{"formula": "CuGeO2", "sg": "P4/nmm, #129", "xc": "rVV10", "calculated VBM–CBM gap [eV]": 0.0}